Relaxed structures from a DFT study of a neutral Te atom on As's site in clean GaAs(111)B-2×2

They can include metastable forms and reference structures, such as a clean host or a free molecule. Learned potentials proposed many of the starting structures, and made any amorphous part.

A slab (As71Ga60H18Te), relaxed in r2SCAN+rVV10 with the first 45 atoms held:
150
Lattice="13.834 0 0 6.917 11.9806 0 0 0 32.5" pbc="T T F"
H 12.394 0.087 6
H 0.795 1.204 6
H 7.562 2.704 6
H 5.477 4.08 6
H 7.712 5.197 6
H 14.479 6.697 6
H 12.394 8.073 6
H 14.628 9.191 6
H 7.562 10.691 6
As 0 0 6.51
As 6.917 3.994 6.51
As 13.834 7.987 6.51
H 6.917 0 7.4
H 3.458 1.997 7.4
H 10.375 1.997 7.4
H 13.834 3.994 7.4
H 3.459 5.99 7.4
H 10.376 5.99 7.4
H 6.917 7.987 7.4
H 10.376 9.984 7.4
H 17.293 9.984 7.4
Ga 0 0 8.97
Ga 6.917 0 8.97
Ga 3.458 1.997 8.97
Ga 10.375 1.997 8.97
Ga 6.917 3.994 8.97
Ga 13.834 3.994 8.97
Ga 3.459 5.99 8.97
Ga 10.376 5.99 8.97
Ga 6.917 7.987 8.97
Ga 13.834 7.987 8.97
Ga 10.376 9.984 8.97
Ga 17.293 9.984 8.97
As 2.306 0 9.785
As 9.223 0 9.785
As 5.764 1.997 9.785
As 12.681 1.997 9.785
As 2.306 3.994 9.785
As 9.223 3.994 9.785
As 5.764 5.99 9.785
As 12.681 5.99 9.785
As 9.223 7.987 9.785
As 16.14 7.987 9.785
As 5.764 9.984 9.785
As 12.681 9.984 9.785
Ga 2.276 0.003 12.242
Ga 5.767 1.996 12.23
Ga 12.695 1.979 12.228
Ga 9.216 3.995 12.243
Ga 16.108 3.996 12.2
Ga 5.767 5.994 12.229
Ga 12.694 6.011 12.229
Ga 9.223 8.008 12.2
Ga 16.11 7.987 12.243
Ga 5.779 10.003 12.229
Ga 12.697 9.968 12.228
Ga 16.14 11.964 12.2
As 11.521 0.001 13.03
As 8.074 1.979 13.044
As 4.591 3.995 12.992
As 11.54 3.994 13.022
As 8.074 6.011 13.043
As 11.521 7.99 13.03
As 18.443 7.996 13.022
As 11.526 11.974 13.022
As 14.983 2.006 13.08
As 14.982 5.984 13.081
As 8.068 9.98 13.08
As 14.985 9.991 13.08
Ga 4.394 3.996 15.39
Ga 8.165 1.807 15.467
Ga 14.953 2.004 15.534
Ga 11.538 3.997 15.485
Ga 14.953 5.99 15.534
Ga 8.164 6.186 15.466
Ga 11.538 8.008 15.457
Ga 18.443 7.998 15.485
Ga 8.068 10.003 15.533
Ga 14.984 9.972 15.533
Ga 11.526 11.978 15.485
Ga 18.455 11.964 15.457
As 13.805 0.004 16.327
As 3.438 1.987 16.322
As 10.425 1.974 16.32
Te 6.886 3.997 16.327
As 10.423 6.019 16.321
As 17.273 6.007 16.321
As 13.805 7.99 16.327
As 10.387 9.975 16.312
As 17.302 10 16.313
As 13.818 3.997 16.397
As 6.893 8.031 16.404
As 13.811 11.944 16.404
Ga 13.769 0.007 18.777
Ga 10.394 1.939 18.777
Ga 3.462 2.059 18.777
Ga 3.462 5.942 18.778
Ga 10.395 6.062 18.777
Ga 13.769 7.992 18.777
Ga 10.397 9.95 18.764
Ga 17.314 10.032 18.763
Ga 13.815 3.999 18.879
Ga 6.919 8.002 18.891
Ga 13.836 11.976 18.892
Ga 6.857 4 19.011
As 2.296 0.007 19.383
As 9.243 4.001 19.408
As 16.13 7.995 19.383
As 5.725 1.978 19.729
As 12.663 1.991 19.697
As 16.132 4.001 19.7
As 5.725 6.02 19.732
As 12.664 6.007 19.695
As 9.231 8.004 19.696
As 12.662 9.977 19.695
As 19.58 10.002 19.692
As 16.148 11.978 19.697
Ga 2.295 0.005 21.759
Ga 9.228 3.997 21.788
Ga 16.128 7.99 21.759
Ga 9.385 0.007 22.196
Ga 12.583 1.848 22.194
Ga 5.661 2.147 22.23
Ga 2.464 4.001 22.199
Ga 5.661 5.856 22.232
Ga 12.582 6.154 22.192
Ga 9.385 7.995 22.195
Ga 12.582 9.834 22.191
Ga 19.499 10.149 22.189
As 1.185 1.927 22.762
As 8.103 2.074 22.782
As 11.448 4 22.781
As 8.105 5.924 22.773
As 15.017 6.072 22.77
As 18.345 8.004 22.776
As 15.018 9.916 22.757
As 8.098 10.063 22.764
As 11.428 11.978 22.776
As 11.515 0.007 23.349
As 11.515 7.994 23.349
As 4.59 4.001 23.362
As 1.576 1.242 25.099
As 8.505 2.773 25.12
As 10.649 4.005 25.115
As 8.508 5.242 25.114
As 15.408 6.769 25.103
As 17.548 8.013 25.104
As 15.4 9.24 25.096
As 8.48 10.751 25.099
As 10.63 11.974 25.104

A slab (As71Ga60H18Te), relaxed in r2SCAN+rVV10 with the first 45 atoms held:
150
Lattice="13.834 0 0 6.917 11.9806 0 0 0 32.5" pbc="T T F"
H 12.394 0.087 6
H 0.795 1.204 6
H 7.562 2.704 6
H 5.477 4.08 6
H 7.712 5.197 6
H 14.479 6.697 6
H 12.394 8.073 6
H 14.628 9.191 6
H 7.562 10.691 6
As 0 0 6.51
As 6.917 3.994 6.51
As 13.834 7.987 6.51
H 6.917 0 7.4
H 3.458 1.997 7.4
H 10.375 1.997 7.4
H 13.834 3.994 7.4
H 3.459 5.99 7.4
H 10.376 5.99 7.4
H 6.917 7.987 7.4
H 10.376 9.984 7.4
H 17.293 9.984 7.4
Ga 0 0 8.97
Ga 6.917 0 8.97
Ga 3.458 1.997 8.97
Ga 10.375 1.997 8.97
Ga 6.917 3.994 8.97
Ga 13.834 3.994 8.97
Ga 3.459 5.99 8.97
Ga 10.376 5.99 8.97
Ga 6.917 7.987 8.97
Ga 13.834 7.987 8.97
Ga 10.376 9.984 8.97
Ga 17.293 9.984 8.97
As 2.306 0 9.785
As 9.223 0 9.785
As 5.764 1.997 9.785
As 12.681 1.997 9.785
As 2.306 3.994 9.785
As 9.223 3.994 9.785
As 5.764 5.99 9.785
As 12.681 5.99 9.785
As 9.223 7.987 9.785
As 16.14 7.987 9.785
As 5.764 9.984 9.785
As 12.681 9.984 9.785
Ga 2.288 0.019 12.236
Ga 9.206 0.001 12.207
Ga 5.778 2.009 12.23
Ga 12.696 1.987 12.229
Ga 9.205 3.977 12.236
Ga 16.123 3.997 12.207
Ga 5.767 5.962 12.228
Ga 12.693 6.001 12.23
Ga 9.23 7.989 12.207
Ga 16.091 7.988 12.236
Ga 12.694 9.976 12.229
Ga 19.599 10.015 12.229
As 4.614 0.002 13.028
As 11.512 0.01 13.025
As 4.595 3.988 13.024
As 11.531 3.993 13.028
As 8.072 5.992 13.042
As 11.526 7.989 13.025
As 18.435 7.988 12.987
As 8.071 9.985 13.043
As 8.066 1.985 13.08
As 14.984 2.012 13.08
As 14.981 5.98 13.081
As 14.981 9.997 13.081
Ga 11.516 0.009 15.447
Ga 4.599 3.99 15.447
Ga 11.527 7.99 15.447
Ga 18.236 7.99 15.422
Ga 4.626 0.021 15.497
Ga 8.067 1.968 15.533
Ga 14.982 2.033 15.534
Ga 11.542 3.979 15.497
Ga 8.159 5.826 15.464
Ga 14.953 5.98 15.534
Ga 14.952 10.002 15.534
Ga 8.161 10.155 15.464
As 13.793 0.041 16.327
As 3.466 2.017 16.313
As 10.384 1.983 16.313
As 6.876 3.958 16.327
As 3.44 5.951 16.32
As 10.42 5.998 16.319
As 13.801 7.99 16.321
As 10.421 9.982 16.32
As 17.272 10.03 16.32
As 6.901 0.004 16.403
As 13.818 3.997 16.403
Te 6.9 7.991 16.418
Ga 13.779 0.014 18.782
Ga 10.395 1.949 18.765
Ga 3.479 2.058 18.764
Ga 6.863 3.992 18.782
Ga 3.462 5.955 18.777
Ga 10.393 6.031 18.776
Ga 13.759 7.993 18.77
Ga 10.393 9.957 18.777
Ga 17.296 10.033 18.776
Ga 6.903 0.006 18.886
Ga 13.82 3.998 18.886
Ga 6.904 7.992 19.145
As 2.299 0.016 19.386
As 9.216 3.993 19.387
As 16.12 7.995 19.385
As 9.224 0.008 19.693
As 5.744 2.015 19.695
As 12.66 1.99 19.697
As 16.14 4 19.692
As 5.724 5.949 19.734
As 12.662 6.008 19.695
As 9.264 7.994 19.729
As 12.661 9.978 19.697
As 19.558 10.036 19.732
Ga 2.29 0.004 21.764
Ga 9.206 3.999 21.765
Ga 16.125 7.992 21.762
Ga 9.382 0.01 22.191
Ga 12.578 1.85 22.194
Ga 5.661 2.158 22.192
Ga 2.465 3.998 22.19
Ga 5.657 5.831 22.233
Ga 12.58 6.154 22.192
Ga 9.394 7.994 22.23
Ga 12.581 9.835 22.194
Ga 19.49 10.159 22.232
As 4.515 0.005 22.759
As 1.181 1.93 22.761
As 8.096 2.076 22.767
As 11.431 4.002 22.76
As 8.1 5.922 22.777
As 15.016 6.068 22.764
As 18.346 7.994 22.772
As 15.017 9.919 22.76
As 8.099 10.064 22.781
As 11.501 0.024 23.368
As 4.584 3.984 23.367
As 11.53 7.994 23.367
As 3.731 0.021 25.093
As 1.588 1.259 25.099
As 8.503 2.759 25.103
As 10.649 3.993 25.095
As 8.506 5.231 25.111
As 15.402 6.76 25.098
As 17.547 7.996 25.101
As 15.403 9.233 25.096
As 8.502 10.768 25.112
